NaMnPaSe4 (Imma, no. 74) by r2SCAN+rVV10 -> E_form -1.30 eV per atom
Ca2Cu5Al5 (Pmmm, no. 47) by DFT-r2SCAN -> E_form -0.33 eV per atom
Mg2InN (Cmcm, no. 63) by DFT-r2SCAN -> E_form -0.56 eV per atom
Zr2Rh5Ir (Pbam) by DFT-r2SCAN -> E_form -0.75 eV per atom
NaYb2TaO6 (Pmn21) by DFT-r2SCAN -> E_form -3.15 eV per atom
LiAc3Ru2O9 (P-3m1, no. 164) by DFT-r2SCAN -> E_form -2.60 eV per atom
K2LiNpSe4 (P2/m, no. 10) by r2SCAN+rVV10 -> E_form -1.41 eV per atom
KTl2CaCl5 (Cmc21) by r2SCAN+rVV10 -> E_form -1.93 eV per atom
CrCu3Au12 (P4/mmm, no. 123) by DFT-r2SCAN -> E_form -0.03 eV per atom
SrAu2Sn (Pnma, no. 62) by DFT-r2SCAN -> E_form -0.63 eV per atom
CuAuSe2S2 (P21/m, no. 11) by DFT-r2SCAN -> E_form -0.09 eV per atom
OsCl4F2 (P-1, no. 2) by r2SCAN+rVV10 -> E_form -1.02 eV per atom
Rb3Dy2TmTe6 (C2/m) by r2SCAN+rVV10 -> E_form -1.64 eV per atom
AgRhS2 (P3m1) by DFT-r2SCAN -> E_form -0.41 eV per atom
Fe4(PO4)3(OH)3 (C2/c) by r2SCAN+U -> E_form -1.98 eV per atom
V3Ir3Pt2 (Immm, no. 71) by DFT-r2SCAN -> E_form -0.52 eV per atom
Th3VN6 (Cmc21, no. 36) by DFT-r2SCAN -> E_form -1.61 eV per atom
Mg3Zn2As4 (C2/m, no. 12) by DFT-r2SCAN -> E_form -0.43 eV per atom
Y6BiSe5 (C2/m, no. 12) by r2SCAN+rVV10 -> E_form -1.87 eV per atom
PdAgZn2 (P2/m, no. 10) by DFT-r2SCAN -> E_form -0.30 eV per atom
Cs2MnO4 (Pnma, no. 62) by r2SCAN+U -> E_form -1.71 eV per atom
Pd5SnBi (P4/mmm, no. 123) by DFT-r2SCAN -> E_form -0.33 eV per atom
FeTaNb2Se10 (Pm) by r2SCAN+rVV10 -> E_form -0.72 eV per atom
CrMnFe (I4mm, no. 107) by DFT-r2SCAN -> E_form 0.10 eV per atom
ScMgZn2 (P63/mmc) by DFT-r2SCAN -> E_form -0.29 eV per atom
InHS (C2/m, no. 12) by r2SCAN+rVV10 -> E_form -0.45 eV per atom
Am4S7 (P-42m, no. 111) by DFT-r2SCAN -> E_form -1.77 eV per atom
Ba2MgZn2 (C2/c, no. 15) by DFT-r2SCAN -> E_form -0.14 eV per atom
C12H24HgI2O6 (C2/m, no. 12) by r2SCAN+rVV10 -> E_form -0.34 eV per atom
Ni2PtBi6 (P-31m) by r2SCAN+rVV10 -> E_form -0.07 eV per atom
Ni8Pt6Zn (P-1) by DFT-r2SCAN -> E_form -0.14 eV per atom
Mn4Fe2P3 (Amm2, no. 38) by DFT-r2SCAN -> E_form -0.45 eV per atom